Simulation summary

- ZnCu$_{4}$S$_{4}$Te (I-4, #82): DFT (PBEsol) frequency of the lowest Γ-point optical mode (negative values denote imaginary frequencies) 65.41 cm^-1
- YNbN$_{2}$ (P6$_{3}$/mmc, #194), under biaxial strain of +4.5% in the (0001) plane, other dimensions fixed: HSE06 hybrid DFT frequency of the lowest Γ-point optical mode (negative values denote imaginary frequencies) 102.1 cm^-1
- hafnium tungstate (P-3m1, #164): HSE06+D3 frequency of the lowest Γ-point optical mode (negative values denote imaginary frequencies) 47.75 cm^-1
- Ba$_{2}$GeS$_{4}$ (Ama2, #40): DFT (PBEsol) frequency of the lowest Γ-point optical mode (negative values denote imaginary frequencies) 37.79 cm^-1, mean clamped-ion dielectric constant 5.206, long-wavelength index of refraction (isotropic average) 2.282
- ScMoN$_{3}$ (Cmcm, #63): DFT (PBEsol) frequency of the lowest Γ-point optical mode (negative values denote imaginary frequencies) 72.75 cm^-1
- ordered SrSe$_{0.75}$Te$_{0.25}$ (I4/mmm, #139): r2SCAN meta-GGA frequency of the lowest Γ-point optical mode (negative values denote imaginary frequencies) 60.91 cm^-1, mean clamped-ion dielectric constant 4.861, long-wavelength index of refraction (isotropic average) 2.205, optical birefringence (extraordinary minus ordinary) -0.001
- K$_{2}$GeF$_{2}$Cl$_{4}$ (I4/mmm, #139): DFT (PBEsol) frequency of the lowest Γ-point optical mode (negative values denote imaginary frequencies) -46.98 cm^-1, mean clamped-ion dielectric constant 2.618, long-wavelength index of refraction (isotropic average) 1.618, optical birefringence (extraordinary minus ordinary) -0.118
- V$_{4}$WRu (Cmmm, #65), -3% isotropic strain within the (001) plane: PET-MAD-S 1.6 (machine-learned potential) frequency of the lowest Γ-point optical mode (negative values denote imaginary frequencies) 162.5 cm^-1
- Li4AgNI2 (Immm): PET-MAD-S 1.6 (machine-learned potential) frequency of the lowest Γ-point optical mode (negative values denote imaginary frequencies) 55.95 cm^-1
- TiMo$_{6}$ (R-3m, #166): PET-OMat-S (machine-learned potential) frequency of the lowest Γ-point optical mode (negative values denote imaginary frequencies) 165.1 cm^-1
- TaW$_{2}$MoN$_{4}$ (Pmm2, #25): PET-MAD-S 1.6 (machine-learned potential) frequency of the lowest Γ-point optical mode (negative values denote imaginary frequencies) 87.95 cm^-1
- ordered CdS$_{0.4}$Se$_{0.6}$ (R3m, #160), +1% isotropic strain within the (0001) plane: r2SCAN meta-GGA frequency of the lowest Γ-point optical mode (negative values denote imaginary frequencies) 25.49 cm^-1
- Ba$_{2}$IrO$_{4}$ (I4/mmm, #139), uniaxially strained by -0.5% along [110]: HSE06 hybrid DFT frequency of the lowest Γ-point optical mode (negative values denote imaginary frequencies) 93.79 cm^-1
- Ti$_{2}$MnRu (Fm-3m, #225): r2SCAN meta-GGA (remark: doubtful) frequency of the lowest Γ-point optical mode (negative values denote imaginary frequencies) 224.7 cm^-1
- orthorhombic Ba1 O7 Te2 Zn1 (Ama2), -3% biaxial strain in the (001) plane, other dimensions held: DFT (PBEsol) frequency of the lowest Γ-point optical mode (negative values denote imaginary frequencies) 36.66 cm^-1
- BiSbOS$_{2}$ (P4/nmm, #129), -3% isotropic strain within the (001) plane: SevenNet-l3i5+D3(BJ) (machine-learned potential) frequency of the lowest Γ-point optical mode (negative values denote imaginary frequencies) 30.85 cm^-1